{"formula": "SiO₂ on the {0001} faces of 4H-SiC (structural model 4)", "case": "C atom (bonded to 1 C at 1.61 Å and 3 Si at 1.89 to 1.94 Å; 1.3 Å from the defect's centre; 1.2 Å into the 4H-SiC from the interface at the Si face (0001) of 4H-SiC) at a regular C-C bond with added 2 H (charge 0; 0.6 Å into the 4H-SiC from the interface at the Si face (0001) of 4H-SiC) in a stack", "xc": "HSE06 hybrid DFT", "remark": "one small model of the interface; the named bond stays whole, and another breaks", "ground-state C partial charge from intrinsic atomic orbitals [e]": -0.81}